crystal & space group & system & method & remark & net spin on the atom (in its Voronoi cell) [electrons] \\
\hline
o-HfO$_{2}$ & No. 29 & pair made of interstitial H and C on the O site (H$_{\mathrm{i}}$–C$_{\mathrm{O}}$), charge 0, spin 1/2, on the O site with 3 Hf at a mean 2.10 Å, about C1 symmetry, nucleus: C with 1 H at 1.10 Å and 3 Hf at 2.14 to 2.29 Å, part of the defect and with the most spin & r2SCAN on HSE06 geometries & this charge is never the stable one; the electron may be partly the host's own & 0.647 \\
β-SiC & - & pair made of a Si monovacancy and P on the Si site (VSi–PSi), 3C polytype, charge -1, spin 1, about Cs symmetry, nucleus: P with 4 C at 1.70 to 1.85 Å, part of the defect, 3.71 Å from the atom with the most spin & HSE06 & - & -0.001 \\